## SnGeSb4Se8, 2D form
r2SCAN+rVV10 results
remark: doubtful
ionization potential: 5.66 eV

## ordered Hg0.5Zn0.5Cl2, 2D form, lattice parameters set to HgZnBr4 values
DFT (PBE) results
ionization potential: 7.67 eV

## RuNiCl6, sheet, +1% biaxial strain in its plane
DFT (LDA) results
ionization potential: 6.28 eV

## indium monotelluride, 2D form, uniaxially strained in-plane by +1%, normal to a shortest lattice vector
revPBE+SOC results
ionization potential: 5.18 eV

## SnSb2Se2Te2, 2D form
DFT (PBE) results
remark: doubtful
ionization potential: 4.54 eV

## arsenic telluride, 2D form, both in-plane lattice constants changed by -0.8%
LDA+SOC results
ionization potential: 4.82 eV

## SnPtS2Te2, 2D form
DFT (r2SCAN) results
remark: doubtful
ionization potential: 4.62 eV

## ordered BiBr1.5I1.5, 2D form, in-plane uniaxial ε = +4.8%, ⊥ shortest lattice translation, other dimensions kept constant
DFT (r2SCAN) results
remark: doubtful
ionization potential: 7.11 eV

## zinc tungstate, 2D form
DFT (PBE) results
ionization potential: 7.60 eV

## germanium monosulfide, 2D form, uniaxially strained in-plane by +1.6%, normal to a shortest lattice vector
DFT (LDA) results
ionization potential: 5.05 eV

## ZrNBr, sheet, -1% biaxial strain in its plane
DFT (PBEsol) results
ionization potential: 6.29 eV

## tin disulfide, 2D form
r2SCAN+D3(BJ) results
ionization potential: 7.11 eV

## ordered W0.5Mo0.5O3, 2D form
WC results
remark: doubtful
ionization potential: 8.75 eV

## lead(II) oxide, 2D form
DFT (PBE) results
ionization potential: 4.59 eV

## boron antimonide, 2D form
HSE06@PBE results
ionization potential: 4.58 eV

## AsSbSe2Te, 2D form
r2SCAN+D4 results
ionization potential: 5.35 eV

## thallium iodide, 2D form, both in-plane lattice constants changed by +3%
DFT (r2SCAN) results
ionization potential: 5.72 eV

## MoS2, sheet, +3% uniaxial strain along a shortest lattice vector, other dimensions held
hybrid DFT (HSE06) results
ionization potential: 6.33 eV

## SnYSbTe4, 2D form, lattice parameters set to SnBiSbTe4 values
DFT (PBE) results
remark: doubtful
ionization potential: 5.86 eV

## ZrSn3S8, 2D form
DFT (r2SCAN) results
ionization potential: 6.97 eV

## WMoS4, sheet, -1% uniaxial strain along a shortest lattice vector
AM05 results
ionization potential: 5.73 eV

## Sb2S3, sheet, +1.6% biaxial strain in its plane
HSE06@PBE results
ionization potential: 6.19 eV

## HfSeTe, 2D form, both in-plane lattice constants changed by +2.4%
DFT (r2SCAN) results
ionization potential: 5.17 eV

## AsSbS3, 2D form
HSE03 results
remark: doubtful
ionization potential: 5.90 eV

## ordered AlSe0.5S0.5, 2D form, both in-plane lattice constants changed by -0.75%
DFT (PBEsol) results
remark: doubtful
ionization potential: 6.13 eV

## ZrMoS4, 2D form, both in-plane lattice constants changed by +2.4%
optB88-vdW results
ionization potential: 6.31 eV

## ZrSnS4, 2D form
HSE06@PBE results
ionization potential: 7.20 eV

## Sn2ZrPtS4Se4, 2D form
optB86b-vdW results
ionization potential: 6.11 eV

## Hf2ZrS4Se2, 2D form, uniaxial Δa/a_0 = +0.8%, with a the shortest lattice vector
DFT (PBE) results
ionization potential: 6.05 eV

## tungsten disulfide, 2D form, in-plane uniaxial ε = +3.2%, ⊥ shortest lattice translation, other dimensions kept constant
DFT (PBE) results
ionization potential: 5.62 eV

## Hf3S4Se2, 2D form, both in-plane lattice constants changed by +1.5%
DFT (r2SCAN) results
remark: doubtful
ionization potential: 6.38 eV

## Al5InTe3Se3, 2D form
revPBE results
remark: doubtful
ionization potential: 5.25 eV